Calculated properties

We ran r2SCAN meta-GGA on non-crystalline Si0.71Mg0.24Y0.05O0.645N0.727 (remark: a learned potential made the glass) and found that its static dielectric constant is 8.82.
We ran r2SCAN meta-GGA on non-crystalline Si26Ge9Te37Se28 (remark: a learned potential made the glass) and found that its static dielectric constant is 9.29.
When non-crystalline 68.6HfO2–16.3Al2O3–15.1GeO2 (mol%) is calculated with r2SCAN with HSE06's shift (remark: a learned potential made the glass), the calculated optical band gap (Tauc) is 5.56 eV and the refractive index at a wavelength of 633 nm is 1.938.
When non-crystalline As36Sb28S19Se17 is calculated with r2SCAN with HSE06's shift (remark: a learned potential made the glass; this method failed a lab check: Tauc gap, between like materials), the calculated optical band gap (Tauc) is 1.05 eV.
When non-crystalline 49.4HfO2–20.5Al2O3–30.1TiO2 (mol%) is calculated with r2SCAN+rVV10 (remark: a learned potential made the glass), the mass density is 6.333 g/cm^3, the elastic modulus is 152 GPa, the average cation coordination number is 5.71, the average distance between bonded atoms is 1.984 Å and the formation energy E_f is -3.46 eV per atom.
We ran r2SCAN meta-GGA on non-crystalline Zr0.72Hf0.19Al0.09O0.978N0.652 (remark: a learned potential made the glass) and found that its static dielectric constant is 26.1.
When non-crystalline Hf0.7La0.3O1.105N0.497 is calculated with r2SCAN+rVV10 (remark: a learned potential made the glass), the mass density is 8.522 g/cm^3, the elastic modulus is 122 GPa, the average cation coordination number is 6.03, the average distance between bonded atoms is 2.251 Å and the formation energy E_f is -3.07 eV per atom.
When non-crystalline Si0.63Al0.28B0.09O0.965N0.567 is calculated with r2SCAN with HSE06's shift (remark: a learned potential made the glass), the calculated optical band gap (Tauc) is 5.45 eV and the refractive index at a wavelength of 633 nm is 1.721.
When non-crystalline 23.5In2O3–40.7SnO2–18.5MgO–17.3ZnO (mol%) is calculated with r2SCAN with HSE06's shift (remark: a learned potential made the glass), the refractive index at a wavelength of 633 nm is 2.053.
When non-crystalline Ge39Se48Te13 is calculated with r2SCAN meta-GGA (remark: a learned potential made the glass), the static dielectric constant is 13.8.
When amorphous Ag24Si21Se55 is calculated with r2SCAN with HSE06's shift (remark: a learned potential made the glass; this method failed a lab check: Tauc gap, between like materials), the calculated optical band gap (Tauc) is 1.91 eV.
When non-crystalline Ge23As9Se68 is calculated with r2SCAN meta-GGA (remark: a learned potential made the glass), the static dielectric constant is 8.88.
When non-crystalline 49.7SnO2–15.3Al2O3–12.1In2O3–22.9SiO2 (mol%) is calculated with r2SCAN meta-GGA (remark: a learned potential made the glass), the static dielectric constant is 11.7.
We ran r2SCAN meta-GGA on non-crystalline Ge18Sb16Ga8Se58 (remark: a learned potential made the glass) and found that its static dielectric constant is 16.4.
When amorphous Sn58Si25In11Ga6 oxide is calculated with r2SCAN with HSE06's shift (remark: a learned potential made the glass), the calculated optical band gap (Tauc) is 2.82 eV and the refractive index at a wavelength of 633 nm is 1.908.
We ran r2SCAN with HSE06's shift on non-crystalline 29.5Al2O3–41.1HfO2–21.9SiO2–7.5Sc2O3 (mol%) (remark: a learned potential made the glass) and found that its calculated optical band gap (Tauc) is 5.94 eV and its refractive index at a wavelength of 633 nm is 1.816.
When non-crystalline 72TiO2–28ZrO2 (mol%) is calculated with r2SCAN+rVV10 (remark: a learned potential made the glass), the mass density is 4.379 g/cm^3, the elastic modulus is 126 GPa, the average cation coordination number is 5.93, the average distance between bonded atoms is 2.004 Å and the formation energy E_f is -3.40 eV per atom.
We ran r2SCAN with HSE06's shift on amorphous La47Si32Hf21 oxide (remark: a learned potential made the glass) and found that its calculated optical band gap (Tauc) is 5.91 eV and its refractive index at a wavelength of 633 nm is 1.895.
When non-crystalline Ge47As14Te31Se8 is calculated with r2SCAN+rVV10 (remark: a learned potential made the glass), the mass density is 5.194 g/cm^3, the elastic modulus is 30.0 GPa, the mean coordination number (MCN) is 3.09, the average distance between bonded atoms is 2.579 Å and the formation energy E_f is 0.0521 eV per atom.
We ran r2SCAN meta-GGA on non-crystalline B41N30H29 (mass density 2.492 g cm⁻³) (remark: a learned potential made the glass) and found that its static dielectric constant is 7.48.
When non-crystalline Sb32Ga17Te51 is calculated with r2SCAN with HSE06's shift (remark: a learned potential made the glass), the refractive index at a wavelength of 1550 nm is 4.317.
When non-crystalline Ge15Te78Se7 is calculated with r2SCAN with HSE06's shift (remark: a learned potential made the glass), the refractive index at a wavelength of 1550 nm is 4.443.
When non-crystalline 34.2Al2O3–45.6ZrO2–20.1TiO2 (mol%) is calculated with r2SCAN+rVV10 (remark: a learned potential made the glass), the mass density is 4.180 g/cm^3, the elastic modulus is 136 GPa, the average cation coordination number is 5.38, the average distance between bonded atoms is 1.962 Å and the formation energy E_f is -3.38 eV per atom.
We ran r2SCAN meta-GGA on non-crystalline 60.2Al2O3–30.5SiO2–9.3K2O (mol%) (remark: a learned potential made the glass) and found that its static dielectric constant is 6.95.
We ran r2SCAN with HSE06's shift on amorphous Hf50Zr36Ti9Al5 oxide (remark: a learned potential made the glass) and found that its calculated optical band gap (Tauc) is 4.42 eV and its refractive index at a wavelength of 633 nm is 2.130.
We ran r2SCAN meta-GGA on amorphous Ti67Ta28Pb5 oxide (remark: a learned potential made the glass) and found that its static dielectric constant is 26.0.
When non-crystalline 38.9Al2O3–61.1SiO2 (mol%) is calculated with r2SCAN+rVV10 (remark: a learned potential made the glass), the mass density is 2.718 g/cm^3, the elastic modulus is 108 GPa, the average cation coordination number is 4.26, the average distance between bonded atoms is 1.725 Å and the formation energy E_f is -3.05 eV per atom.
We ran r2SCAN+rVV10 on non-crystalline As13Ga13Ge5Te69 (remark: a learned potential made the glass) and found that its mass density is 5.400 g/cm^3, its elastic modulus is 20.7 GPa, its mean coordination number (MCN) is 2.71, its average distance between bonded atoms is 2.687 Å and its formation energy E_f is -0.0277 eV per atom.
When non-crystalline Ge19S64Te17 is calculated with r2SCAN meta-GGA (remark: a learned potential made the glass), the static dielectric constant is 8.39.
We ran r2SCAN with HSE06's shift on non-crystalline 40.8Al2O3–59.2TiO2 (mol%) (remark: a learned potential made the glass) and found that its calculated optical band gap (Tauc) is 4.22 eV and its refractive index at a wavelength of 633 nm is 2.012.
We ran r2SCAN+rVV10 on non-crystalline 66.7ZnO–13Al2O3–20.3ZrO2 (mol%) (remark: a learned potential made the glass) and found that its mass density is 4.896 g/cm^3, its elastic modulus is 105 GPa, its average cation coordination number is 4.62, its average distance between bonded atoms is 1.978 Å and its formation energy E_f is -2.44 eV per atom.
When amorphous Si80Sr12Ca8 oxide is calculated with r2SCAN+rVV10 (remark: a learned potential made the glass), the mass density is 2.672 g/cm^3, the elastic modulus is 67.1 GPa, the average cation coordination number is 4.47, the average distance between bonded atoms is 1.885 Å and the formation energy E_f is -3.04 eV per atom.